r2SCAN+rVV10 run on (116)-oriented ThCr2Si2-type SrPd₂Sb₂ surface (I4/mmm) finished: surface formation energy = 0.8 J/m^2
DFT (PBE) run on (0001)-oriented hexagonal close-packed Pb surface finished: surface formation energy = 0.3 J/m^2; vs experimental value: Pb (Fm-3m): mean surface energy = 0.62 J/m² (high temperature, printed temperature unit doubtful)